Calculated properties

* Sr3Ni2O5Cl2 (I4/mmm): DFT (r2SCAN) maximum local magnetic moment 0.80 μB, saturation magnetic polarisation Js 0.00 T, modulus of the electron spin polarization P(EF) 0.0 %, FM stabilisation energy against the most favourable competing order -55 meV per magnetic atom
* hexagonal CsNbCl3 (P-6m2): r²SCAN+rVV10 maximum local magnetic moment 1.44 μB, saturation magnetic polarisation Js 0.00 T